DFT results

DFT (r2SCAN) predicts that an extra Ag atom in amorphous Ni50Ta50 (relaxed from the largest voids, mean over sites) (remark: not checked against measurements; a learned potential made the glass) has a solution energy referenced to bulk Ag of 1.64 eV and a solution energy at the transition state of the lowest-barrier hop (bulk Ag reference) of 3.50 eV. r2SCAN+rVV10 on r2SCAN geometries gives an Ga atom dissolved interstitially in amorphous WO<sub>3</sub> (total charge +3, E<sub>F</sub> halfway between the band edges, sample mean over cells with the metal at each cell's lowest-energy site) (remark: not checked against measurements; a learned potential made the glass; the glass settled further in some cells) a solution energy referenced to bulk Ga of -5.07 eV and an E<sub>sol</sub> vs. isolated Ga atom of -8.10 eV. PBE0-D3(BJ) on r2SCAN+rVV10 geometries gives one triplet O2 molecule in amorphous TiSi2O6 (at one cell's lowest site, centred 2.97 Å from the nearest atom of the undisturbed glass, closest contact O to O 2.94 Å) (remark: not checked against measurements; a learned potential made the glass; the search can miss sites where the gas takes an electron or reacts) an energy of solution from the gas phase (negative if energetically favourable) of -0.23 eV. RPBE on r2SCAN geometries gives a substitutional Mn impurity at the Zr site in cubic ZrC (Fm-3m, No. 225) (chemical-potential range limited by precipitation of the pure elements or by vacancies forming spontaneously, without other compounds as competing phases) (remark: not checked against measurements) a defect formation energy of dissolved Mn, Zr-rich chemical potentials, bulk Mn reference of 2.62 eV and a defect formation energy of dissolved Mn, C-rich chemical potentials, bulk Mn reference of 1.75 eV. PBE0-D3(BJ) on r2SCAN+rVV10 geometries predicts that one Ne atom in amorphous Ga<sub>2</sub>O<sub>3</sub> network (lowest-energy site in one cell, centered 2.45 Å from the nearest atom of the pristine glass, shortest contact Ne–O 2.57 Å) (remark: not checked against measurements; a learned potential made the glass) has an energy of solution from the gas phase (negative if energetically favourable) of 0.21 eV. PBEsol on r2SCAN geometries gives a substitutional vanadium impurity at the Al site in cubic NiAl (Pm-3m, No. 221) (chemical-potential range limited by precipitation of the pure elements or by vacancies forming spontaneously, without other compounds as competing phases) (remark: not checked against measurements) a defect formation energy of dissolved V, Ni-rich chemical potentials, bulk V reference of -0.04 eV and a defect formation energy of dissolved V, Al-rich chemical potentials, bulk V reference of 1.08 eV. DFT (r2SCAN) predicts that an Be atom dissolved interstitially in amorphous Pd<sub>80</sub>Si<sub>20</sub> (largest interstitial voids as initial sites, relaxed, arithmetic mean over sites) (remark: not checked against measurements; a learned potential made the glass) has a solution energy referenced to bulk Be of -0.68 eV and a solution energy at the transition state of the lowest-barrier hop (bulk Be reference) of -0.04 eV. RPBE on r2SCAN geometries gives an interstitial Zn atom in hexagonal Zr (P6<sub>3</sub>/mmc, No. 194) (remark: not checked against measurements) a solution energy of Zn relative to bulk Zn of 1.75 eV. DFT (r2SCAN) predicts that Cu on Ta's site in TaN (P-62m) (the lowest of the inequivalent sites, rich limits set by the pure elements or spontaneous vacancies, ignoring other compounds) (remark: not checked against measurements; may not be converged with the cell's size) has a defect formation energy of dissolved Cu, Ta-rich chemical potentials, bulk Cu reference of 3.56 eV and a defect formation energy of dissolved Cu, N-rich chemical potentials, bulk Cu reference of 0.86 eV. optB86b-vdW on r2SCAN geometries predicts that a substitutional Li impurity at the Ni site in trigonal Ni<sub>2</sub>Al<sub>3</sub> (P-3m1, No. 164) (remark: not checked against measurements) has a defect formation energy of dissolved Li, chemical potentials fixed by bulk Li and bulk Ni of 1.56 eV. DFT (r2SCAN) gives the bound F–vacancy pair, with the vacancy on the Ti site, in cubic TiC (Fm-3m, No. 225) (F in a Ti vacancy surrounded by 5 Ti and 2 C, C host atoms displaced from ideal sites, vacancy creation included, F supplied from F<sub>2</sub> gas, removed Ti to pure Ti) (remark: not checked against measurements) a solution energy without ZPE correction of 1.69 eV and a dissolution energy including zero-point vibrational energy of 1.72 eV. PBEsol on r2SCAN geometries predicts that Sc on Ta's site in Ta2AlC (P63/mmc) (remark: not checked against measurements) has a defect formation energy of dissolved Sc, chemical potentials fixed by bulk Sc and bulk Ta of -0.41 eV. PBE0-D3(BJ) on r2SCAN+rVV10 geometries gives one HCl molecule in amorphous GeSe2 (at one cell's lowest site, centred 3.51 Å from the nearest atom of the undisturbed glass, closest contact H to Se 2.40 Å) (remark: not checked against measurements; a learned potential made the glass) an energy of solution from the gas phase (negative if energetically favourable) of -0.49 eV. optB86b-vdW on r2SCAN geometries gives a substitutional Be impurity at the Si site in orthorhombic Ni<sub>2</sub>Si (Pnma, No. 62) (remark: not checked against measurements) a defect formation energy of dissolved Be, chemical potentials fixed by bulk Be and bulk Si of 0.35 eV. PBEsol on r2SCAN geometries gives a substitutional Sc impurity at the Co site in cubic CoSi<sub>2</sub> (Fm-3m, No. 225) (chemical-potential range limited by precipitation of the pure elements or by vacancies forming spontaneously, without other compounds as competing phases) (remark: not checked against measurements) a defect formation energy of dissolved Sc, Co-rich chemical potentials, bulk Sc reference of 3.21 eV and a defect formation energy of dissolved Sc, Si-rich chemical potentials, bulk Sc reference of 1.47 eV. RPBE on r2SCAN geometries predicts that an Bi atom dissolved interstitially in amorphous Ru<sub>37</sub>Ta<sub>37</sub>N<sub>26</sub> (largest interstitial voids as initial sites, relaxed, arithmetic mean over sites) (remark: not checked against measurements; a learned potential made the glass) has a solution energy referenced to bulk Bi of 2.63 eV. PBEsol on r2SCAN geometries predicts that W on Ta's site in Ta4N5 (I4/m) (rich limits set by the pure elements or spontaneous vacancies, ignoring other compounds) (remark: not checked against measurements) has a defect formation energy of dissolved W, Ta-rich chemical potentials, bulk W reference of 2.11 eV and a defect formation energy of dissolved W, N-rich chemical potentials, bulk W reference of -0.73 eV. DFT (r2SCAN) gives a substitutional Zn impurity at the N site in trigonal V<sub>2</sub>N (P-31m, No. 162) (lowest-energy inequivalent site, rich limits bounded by the elemental phases or spontaneous vacancy formation, competing compounds not considered) (remark: not checked against measurements) a defect formation energy of dissolved Zn, V-rich chemical potentials, bulk Zn reference of 3.79 eV and a defect formation energy of dissolved Zn, N-rich chemical potentials, bulk Zn reference of 7.07 eV. optB86b-vdW on r2SCAN geometries gives a substitutional Ti impurity at the Ta site in trigonal Ta<sub>2</sub>C (P-3m1, No. 164) (chemical-potential range limited by precipitation of the pure elements or by vacancies forming spontaneously, without other compounds as competing phases) (remark: not checked against measurements) a defect formation energy of dissolved Ti, Ta-rich chemical potentials, bulk Ti reference of -0.15 eV and a defect formation energy of dissolved Ti, C-rich chemical potentials, bulk Ti reference of -1.15 eV. PBEsol on r2SCAN geometries predicts that interstitial Re in TiSi (Pnma) (remark: not checked against measurements; it pushes an atom of Si off its site) has a solution energy of Re relative to bulk Re of 5.04 eV. PBEsol on r2SCAN geometries predicts that Cd on N's site in NbN (P-6m2) (remark: not checked against measurements; a structure wasn't relaxed in its final electronic state) has a defect formation energy of dissolved Cd, chemical potentials set by bulk Cd and N<sub>2</sub> of 12.49 eV. DFT (r2SCAN) predicts that La on Si's site in IrSi (Pnma) (remark: not checked against measurements; may not be converged with the cell's size) has a defect formation energy of dissolved La, chemical potentials fixed by bulk La and bulk Si of 3.10 eV. DFT (r2SCAN) gives a substitutional Au impurity at the Nb site in hexagonal NbSi<sub>2</sub> (P6<sub>2</sub>22, No. 180) (chemical-potential range limited by precipitation of the pure elements or by vacancies forming spontaneously, without other compounds as competing phases) (remark: not checked against measurements) a defect formation energy of dissolved Au, Nb-rich chemical potentials, bulk Au reference of 3.82 eV and a defect formation energy of dissolved Au, Si-rich chemical potentials, bulk Au reference of 2.21 eV. DFT (r2SCAN) gives a substitutional Mg impurity at the Si site in hexagonal Ti<sub>3</sub>SiC<sub>2</sub> (P6<sub>3</sub>/mmc, No. 194) (remark: not checked against measurements) a defect formation energy of dissolved Mg, chemical potentials fixed by bulk Mg and bulk Si of 1.37 eV. RPBE on r2SCAN geometries predicts that Y on Ir's site in IrO2 (P42/mnm) (remark: not checked against measurements) has a defect formation energy of dissolved Y, chemical potentials fixed by bulk Y and bulk Ir of -5.88 eV. rev-vdW-DF2 on r2SCAN+rVV10 geometries predicts that one HF molecule in Si<sub>52</sub>N<sub>56</sub>H<sub>16</sub> supercell representing Si-rich amorphous SiN:H with 13 at% H (lowest-energy site in one cell, centered 2.32 Å from the nearest atom of the pristine glass, shortest contact H–N 1.67 Å) (remark: not checked against measurements; the glass is a bond-switching model; for the intact gas, which may also react with the glass) has an energy of solution from the gas phase (negative if energetically favourable) of -0.67 eV. PBEsol on r2SCAN geometries gives an Au atom dissolved interstitially in amorphous Ni<sub>55</sub>W<sub>45</sub> (largest interstitial voids as initial sites, relaxed, arithmetic mean over sites) (remark: not checked against measurements; a learned potential made the glass) a solution energy referenced to bulk Au of 0.74 eV. r2SCAN+rVV10 on r2SCAN geometries gives an interstitial Mo in organosilicate glass (SiCOH) with CH<sub>2</sub> making up a quarter of the inter-silicon bridges (charge state 0, averaged over the lowest-energy site in each cell) (remark: not checked against measurements; the glass is a bond-switching model) an E<sub>sol</sub> vs. isolated Mo atom of -1.47 eV. DFT (r2SCAN) gives a substitutional Zn impurity at the Ru site in cubic RuTi (Pm-3m, No. 221) (chemical-potential range limited by precipitation of the pure elements or by vacancies forming spontaneously, without other compounds as competing phases) (remark: not checked against measurements) a defect formation energy of dissolved Zn, Ru-rich chemical potentials, bulk Zn reference of 1.48 eV and a defect formation energy of dissolved Zn, Ti-rich chemical potentials, bulk Zn reference of -0.21 eV. optB86b-vdW on r2SCAN geometries predicts that a substitutional Hf impurity at the Mo site in orthorhombic Mo<sub>2</sub>C (Pbcn, No. 60) (chemical-potential range limited by precipitation of the pure elements or by vacancies forming spontaneously, without other compounds as competing phases) (remark: not checked against measurements) has a defect formation energy of dissolved Hf, Mo-rich chemical potentials, bulk Hf reference of -1.00 eV and a defect formation energy of dissolved Hf, C-rich chemical potentials, bulk Hf reference of -1.28 eV. DFT (r2SCAN) gives the bound C–vacancy pair, with the vacancy on the Ti site, in orthorhombic TiSi<sub>2</sub> (Cmcm, No. 63) (3 Si and 2 Ti around C, counting the energy to form the vacancy, diamond as the C source, removed Ti placed in a pure Ti reservoir) (remark: not checked against measurements) a solution energy without ZPE correction of 4.74 eV. PBEsol on r2SCAN geometries gives an interstitial Sb in PSG, P/Si = 0.125 (total charge +1, E<sub>F</sub> halfway between the band edges, sample mean over cells with the metal at each cell's lowest-energy site) (remark: not checked against measurements; the glass is a bond-switching model) a solution energy referenced to bulk Sb of 2.76 eV and an E<sub>sol</sub> vs. isolated Sb atom of -0.34 eV.